According to HISS, an interstitial O2 molecule in amorphous InGaZnO4 (at a site beside a void where it rests at charge 0 as a triplet O2 molecule, with O bonded to In at 2.63 Å, and O bonded to no metal) (remark: a learned potential made the glass; not checked against measurements, and a related check on crystals missed; one site in one model) has a (0/2-) level's depth below the conduction band minimum of 0.72 eV, a (0/-) level's depth below the conduction band minimum of 0.62 eV and a (-/2-) level's depth below the conduction band minimum of 0.81 eV.